## *N$_{2}$H$_{4}$ + *O → *NH$_{2}$NH + *OH over Mo/N-terminated β-phase Mo$_{2}$N(001)
RPBE//rev-vdW-DF2 results
remark: not checked against measurements
reaction energy relative to isolated adsorbed species, without coadsorbate interactions: -0.26 eV

## bare monoclinic HfO2(-111), C atom (bonded to 3 H and Ga, and to Hf of the surface) of intact adsorbed GaMe3, coverage 0.76 per nm²
r²SCAN ΔSCF on r²SCAN+rVV10 geometries results
remark: not checked against measurements
C 1s core-level shift (CLS) referenced to C with 3 H and one Ga as bonded neighbors in the free TMGa molecule: -0.94 eV
initial-state part of the C 1s shift (relative to C bonded to 3 H and Ga in gaseous GaMe3): 0.43 eV
final-state (screening) part of the C 1s shift (relative to C bonded to 3 H and Ga in gaseous GaMe3): -1.37 eV

## clean TiN(100), diethyl disulfide adsorbed, cell footprint 1.16 nm²
rev-vdW-DF2//r²SCAN+rVV10 results
remark: not checked against measurements
E$_{ads}$ of the molecule (negative = bound): -0.93 eV

## bare (0001) surface of α-Al$_{2}$O$_{3}$, surface Al atom (bonded to 3 O, and to N of the adsorbate; 0.3 Å above the adsorbate-free surface's top heavy atom; one of 2 alike) beside reacted Ta(NMe2)5 (split into C8H24N4Ta (on Al and O) and C2H6N (on Al)), at a coverage of 0.73/nm²
HSE06 ΔSCF on r²SCAN+rVV10 geometries results
remark: its lab check passed, but had no case like this; its calibration, in a metal, may not carry over; other products may be lower
Al 2p3/2 core-level binding energy (CLBE, from the surface's pre-adsorption vacuum level, aligned to one measured peak): 77.91 eV

## CH$_{2}$CC(O)CCHCHC(a) → CHCC(O)CCHCHC(a) + H(a) on the Ir(111) facet
r²SCAN+rVV10//rev-vdW-DF2 results
remark: not checked against measurements
reaction energy relative to isolated adsorbed species, without coadsorbate interactions: -0.28 eV

## elementary step *SiHI$_{2}$ → *SiI$_{2}$ + *H on the Ni/Si-terminated (010) facet of NiSi in the cell setting with b < a < c
harmonic transition-state theory on rev-vdW-DF2 results
remark: this method missed its lab check on barriers; a bond is so stretched that an adsorbate may be little more than its pieces; the barrier may be far too high, as the path may not begin at the reactant's lowest pose
200 °C forward rate constant, log10(k/s⁻¹): 9.9
300 °C forward rate constant, log10(k/s⁻¹): 10.4
400 °C forward rate constant, log10(k/s⁻¹): 10.8

## InBr$_{2}$(C$_{2}$H$_{4}$)⁻ formation by electron attachment to gas-phase InBr$_{3}$(C$_{2}$H$_{4}$) with loss of a neutral bromine atom
CCSD(T)//ωB97X-D3(BJ) results
remark: not checked against measurements
thermochemical threshold at 0 K: 0.15 eV

## oxygen–calcium neutral-atom pair in isolation, lowest state identified, spin-unrestricted SCF
scalar-relativistic MP2 results
remark: unlike r2SCAN's
difference between the numbers of majority- and minority-spin electrons at 0.4 Å: 2
difference between the numbers of majority- and minority-spin electrons at 0.45 Å: 2

## one Hf atom on free-standing monolayer 1H-WS2 with two neighbouring S vacancies in the upper face
r²SCAN+rVV10 results
remark: not checked against measurements; from below, a trap on the path costs more to leave
activation energy for passing through the sheet from above, starting from the landing site: 4.60 eV
penetration barrier from below, relative to the landing site: 0.95 eV

## NH2N adsorbed on Rh(211)
RPBE//rev-vdW-DF2 results
remark: the same calculation in rev-vdW-DF2 missed its lab check
formation energy ΔE$_{f}$ with respect to gaseous NH$_{3}$ and H$_{2}$: 1.62 eV

## Ca/Ti co-doped rocksalt AlN with 8.33% Ca and 8.33% Ti on the cation sites, stress-free, Al$_{40}$Ca$_{4}$Ti$_{4}$N$_{48}$ SQS supercell, one configuration
r²SCAN+rVV10 results
remark: the same calculation in HSE06 missed its lab check
calculated energy gap (counting any defect levels): 1.61 eV

## the gas-phase reaction Cu(dmap)2 + NH3 → Cu(NH2)(dmap) + Hdmap, dmap: 1-dimethylamino-2-propoxo
transition-state theory on ωB97M-V//PBE0-D3(BJ) results
remark: not checked against measurements; the saddle lies below the separated products; the barrier from the reactants' complex may be much higher
log10 k$_{eff}$ (s⁻¹) per molecule at 100 Pa co-reactant pressure and 200 °C: -3.1
log10 k$_{eff}$ (s⁻¹) per molecule at 100 Pa co-reactant pressure and 300 °C: -2.2
log10 k$_{eff}$ (s⁻¹) per molecule at 100 Pa co-reactant pressure and 400 °C: -1.6

## α-cristobalite SiO$_{2}$(101) with 4.9 Q3 silanols (single Si-OH) per nm², reaction O-SiH(NMe2)2* + O3 → O-SiH(NMe2)(NMeCH2-OOOH)* (oxidant's insertion; following O-H* + SiH(NMe2)3 → O-SiH(NMe2)2* + HNMe2; the grafted Si is bonded to one O of the surface), cell cross-section 1.63 nm² parallel to the surface
r²SCAN+rVV10 results
remark: not checked against measurements
reaction energy from separated reactants to product: -2.32 eV
energy of the product at the best site found, relative to the separated reactants: -2.58 eV

## CH$_{2}$CCH on the Al/Rh-terminated (110) surface of RhAl
rev-vdW-DF2 results
remark: this method missed its lab check
formation energy ΔE$_{f}$ with respect to gaseous CH$_{4}$ and H$_{2}$: 3.29 eV

## fluorinated (10-10)-oriented wurtzite ZnO, fluorine areal density 11.9×10¹⁴ cm⁻², ligand transfer F* + Al(C2H5)3 → C2H5* + AlF(C2H5)2, which hands C2H5 to a top Zn atom (originally bonded to 4 F and 1 O), simulation cell with a 1.34 nm² cross-section parallel to the surface
rev-vdW-DF2//r²SCAN+rVV10 results
remark: r2SCAN+rVV10 missed its lab check on barriers; a higher saddle may lie on the way; a lower path may exist; the surface is metastable, as it has a lower form
saddle-point energy relative to the separated reactants: -1.09 eV

## amorphous In2O3, O atom (bonded to 4 In; 3.49 Å from the defect) at an O vacancy (charge +2; the missing O was bonded to 3 In; nearest metals In at 2.4 Å, In at 2.6 Å, In at 2.8 Å, In at 3.8 Å and In at 3.9 Å)
HSE06 on r²SCAN geometries results
remark: such values missed their lab check; a learned potential made the glass
¹⁷O quadrupolar coupling constant C_Q: -2.22 MHz

## amorphous InGaZnO4 (cooled at 270 K/ps), O atom (bonded to 2 In and 1 Zn; 3.92 Å from the defect) at interstitial H (charge -1; as a hydroxyl; nearest metals Ga at 2.3 Å, Ga at 2.3 Å, Zn at 2.4 Å, Zn at 2.5 Å and In at 3.2 Å)
LAK on r²SCAN geometries results
remark: such values missed their lab check; a learned potential made the glass; metals trap two of the electrons, and in HSE06 such forms are almost never as stable as charge +1; includes a lasting rearrangement of the glass
¹⁷O quadrupolar coupling constant C_Q: -3.32 MHz

## gas-phase reaction [Y(nPr)3]2 → 2 Y(nPr)3
ωB97M(2)//PBE0-D3(BJ) results
remark: not checked against measurements
enthalpy change of dissociation at 298 K: 199.3 kJ mol⁻¹

## ligand substitution in water (C$_{3}$H$_{2}$O$_{4}$²⁻ + [Al(H$_{2}$O)$_{6}$]³⁺ ⇌ [Al(C$_{3}$H$_{2}$O$_{4}$)(H$_{2}$O)$_{4}$]⁺ + 2 H$_{2}$O), ligand, in any protonation state: malonate
PBE0-D3(BJ)/SMD//B3LYP-D4 with no outer waters results
remark: the same calculation in ωB97M-V/SMD missed its lab check; the method's mean absolute error on like measurements is 8.8 log units
log10 of the association constant at 25 °C: 25.8

## hcp Ru(0001) interlayer of 2 atomic planes between fcc Cu(111) leads, listed from the bottom up, coherent, strained by up to 6.5%, close-packed rows parallel, the two leads aligned
DFT (r2SCAN) results
remark: an idealized interface; a layer is distorted or partly rebuilt
Cu–Ru interlayer distance (Cu underneath): 2.32 Å
shortest distance from atoms of the lower Cu slab to atoms of the Ru layer: 2.55 Å

## diamond cubic silicon, yttrium substitutional (YSi), relaxed off-site Y configuration, +1 charge state
DFT (r2SCAN) results
remark: rough, as its electronic state depends on the k-points
d(Y–Si) for the 2 closest Si neighboring Y or its starting site: 2.69 Å
Y–Si distance (3rd to 4th nearest Si among the neighbors of Y and of its initial site): 2.85 Å

## bare Ru(0001) versus methylated amorphous SiO$_{2}$ (a model of SiOCH), with 2.8 Si-CH$_{3}$ and 1.4 OH per nm², initial uptake of tricarbonyl(trimethylenemethane)ruthenium after the inhibitor butylphosphonic acid (100 Pa; a layer with a one-molecule gap in each cell wherever it stays, which leaves SiOCH with none), partial pressure of the precursor: 10 Pa
transition-state theory on optB88-vdW//r²SCAN+rVV10 (no better than guessing on published processes) results
remark: r2SCAN+rVV10 missed its lab check on sticking probabilities; first steps on ideal surfaces, not a film's selectivity; one patch of a glass that a learned potential made; the limits are for a further step that takes 1 s or no time; the slab may have a lower form; this approach missed its lab check on selectivity; uptake on Ru(0001) is rough; uptake on SiOCH may be too low
lower bound on the uptake rate on Ru(0001) relative to that on SiOCH at 250 °C, as log10: -14.0
log10(uptake rate on Ru(0001) / uptake rate on SiOCH) at 250 °C, upper limit: -12.3

## β-silicon nitride, phosphorus atom occupying a nitrogen lattice site (PN), on N bonded to 3 Si at 1.74 Å on average, magnetization 1 μB per cell at charge -1 and 0 μB per cell at charge -2, not the lowest-energy form at charge -1
hybrid DFT (HSE06) results
remark: one charge is never the lowest (negative U); such values missed their lab check
E$_{rel}$ (q = -1, from the q = -2 geometry): 0.93 eV
Huang–Rhys factor on the q = -1 potential energy surface, starting from the q = -2 structure: 22
accepting-mode phonon energy ħΩ for charge state -1, along the -1/-2 configuration coordinate: 36 meV
E$_{rel}$ (q = -2, from the q = -1 geometry): 1.07 eV
Huang–Rhys factor on the q = -2 potential energy surface, starting from the q = -1 structure: 23
accepting-mode phonon energy ħΩ for charge state -2, along the -1/-2 configuration coordinate: 41 meV

## the reaction TiHI3* → TiI3* + H* on Al-terminated γ-TiAl(110)
r²SCAN+rVV10//rev-vdW-DF2 results
remark: this method puts whole depositions too far uphill; the slab's lower magnetic state isn't used
reaction energy relative to isolated adsorbed species, without coadsorbate interactions: -0.09 eV